First-principles data

Task: estimate the PBEsol result for Ru2Co3Ni3 [P-4m2, tetragonal].
Answer: electronic density of states near the Fermi level (within about 0.4 eV) 1.397 states/eV per atom, spin polarization around the Fermi energy -17.21 % and largest single-site spin moment (m_max) 1.721 Bohr magnetons

Q: What does PBEsol give for Mn2Cd2AsPI2 [P3m1, trigonal] ((2,2) superlattice) (remark: doubtful: differences from other cells or methods may come from unequal k-meshes, smearings or other settings)?
A: The electronic density of states near the Fermi level (within about 0.4 eV) is 0.431 states/eV per atom, the spin polarization around the Fermi energy is -13.78 % and the largest single-site spin moment (m_max) is 4.096 Bohr magnetons.

Q: What does AM05 give for Mn2Ni2SeSTe2 [P3m1] (1 + 1 superlattice)?
A: The electronic density of states near the Fermi level (within about 0.4 eV) is 0.646 states/eV per atom, the spin polarization around the Fermi energy is 6.40 % and the largest single-site spin moment (m_max) is 3.352 Bohr magnetons.

Q: What does PW91 give for Ga4N2PAs [Pm]?
A: The electronic density of states near the Fermi level (within about 0.4 eV) is 0.107 states/eV per atom.